- Fe₂Pt₂PdNi intermetallic [Cm, No. 8]: DFT-LDA minimum first-shell distance around Pt 2.583 Å, maximum distance from Pt to its first-shell neighbors 2.666 Å
- ordered Hf₀.₅Zr₀.₅GeSe₄ [C222, No. 21]: WC (remark: doubtful: the gap is so narrow that the bands may be crossed or inverted) calculated smallest direct gap 0.202 eV
- rutile titanium dioxide [P4₂/mnm, No. 136], ε_biax = +2.4% in the (100) plane: GW (G0W0 from LDA) calculated bandgap 3.1 eV [expt.: unstrained TiO2 (rutile, P42/mnm): band gap = 3.0 eV (direct)]
- NiPd intermetallic [P-6m2, No. 187]: r²SCAN magnetic moment 0.6 μ_B/atom
- ordered CdS₀.₇₅Te₀.₂₅ [Amm2, No. 38], ε_biax = +2% in the (010) plane: PET-OMat-S (machine-learned potential) elastic strain energy 5.063 meV per atom, average of the two in-plane principal stresses (tension taken as positive) 1.447 GPa
- PdHfO₃ (palladium hafnium oxide) [R-3, No. 148], uniaxial strain ∥ [0001]: +3%: GGA-PBE mean ε_trans -0.828 %
- cubic perovskite lead metastannate: SCAN (remark: doubtful) hole effective mass (harmonic mean over directions) 1.422 mₑ
- TaVO₅ (tantalum vanadium oxide) [Cm, No. 8], fixed TaNbO₅ cell: GW (G0W0 from PBE) calculated smallest direct gap 3.421 eV
- cesium lead iodide (CsPbI₃) [P4/mbm, No. 127]: GGA-PBE theoretical density 4.717 g cm⁻³, average nearest-neighbor distance 3.385 Å, lattice parameter along the a axis 8.831 Å, unit-cell edge length c 6.508 Å, average distance from the Pb site to its 6 nearest neighbors 3.237 Å [expt.: a = 8.827, c = 6.299 Å (β, tetragonal perovskite, high-temperature phase)]
- LaLuAl₂O₆ (lanthanum lutetium aluminum oxide) [I-42m, No. 121]: GGA-PBEsol lattice parameter along the a axis 5.242 Å, unit-cell edge length c 7.516 Å, theoretical density 7.459 g cm⁻³, average nearest-neighbor distance 1.987 Å
- ZrSi2N4 [P21/m]: PET-OMAD-S (machine-learned potential) atomic volume 12 Å³ per atom
- hafnium silicate (HfSiO₄) [P-42₁m, No. 113], at 10 GPa: PW91 calculated smallest direct gap 3.213 eV
- PtS2 [P-3m1], +2% biaxial strain in the (0001) plane, other dimensions held: DFT-LDA lowest zone-center optical phonon frequency (negative if imaginary) 290.1 cm^-1
- B₃NP₂ [Imm2, No. 44], under biaxial strain of +3% in the (100) plane, other dimensions fixed: HSE06@PBE calculated bandgap 1.4 eV
- ordered SnS₀.₅Se₀.₅Te [Cm, No. 8]: r2SCAN+rVV10 (remark: doubtful: it includes the strain energy of another functional's geometry) formation energy per atom -0.1 eV per atom
- Sc3GaN4 [R-3m]: GGA-PBEsol theoretical density 5.035 g cm⁻³, average nearest-neighbor distance 2.198 Å, lattice parameter along the a axis 3.137 Å, unit-cell edge length c 30.25 Å, average distance from the Ga site to its 6 nearest neighbors 2.161 Å
- CGe₄ [I-4m2, No. 119]: GFN1-xTB (tight binding) lowest zone-center optical phonon frequency (negative if imaginary) 45.11 cm^-1
- Ge2Si [I-4m2], +2% biaxial strain in the (001) plane: GGA-PBEsol atomic volume 22 Å³ per atom
- Al₄Ga₃As₇ (aluminum gallium arsenide) [R3m, No. 160]: MACE-MPA-0 (machine-learned potential) formation energy per atom -0.4 eV per atom
- V₃MoO₆ (vanadium molybdenum oxide) [R3, No. 146], +2.4% strain along the [0001] axis, no transverse cell relaxation: PET-OMat-S (machine-learned potential) (remark: doubtful: it relaxed to a cell whose proportions differ from the given one's by over 8%) elastic strain energy 4.972 meV per atom, σ_uniaxial (tensile > 0) 5.914 GPa
- C₃Ge₂Si₅ [Imm2, No. 44]: PET-OMat-S (machine-learned potential) formation energy per atom 0.1 eV per atom
- VSnS₄ (vanadium tin sulfide) [P2/m, No. 10], uniaxial strain ∥ [001]: +1.6%: DFT-LDA atomic volume 19 Å³ per atom
- H₂KO₃PS [Cm, No. 8], ε_biax = -0.5% in the (010) plane: PBE0@PBE calculated bandgap 6.8 eV
- ordered Sn₀.₂₅Si₀.₂₅Ge₀.₅ [Fmm2, No. 42], ε_biax = +1% in the (001) plane: GGA-PBEsol maximum distance from Si to its first-shell neighbors 2.571 Å, relative change in the (001) interplanar spacing -0.860 %